Computed values

| compound | symmetry | case | functional | result |
|---|---|---|---|---|
| HfPdCuIn | F-43m, #216 | point defect Ni_Pd, 1 in 8 | r2SCAN meta-GGA | lattice constant a 6.436 Å; mean distance from the doped site to its 8 nearest neighbours 2.726 Å; change in volume per atom -0.973 % |
| ordered PbSe0.25Te0.75 | Cmmm, #65 | neutral point defect v_Pb (next to 2 Se and 4 Te), 32-atom cell, from the pure elements | SevenNet-l3i5 (machine-learned potential) | formation energy 1.18 eV |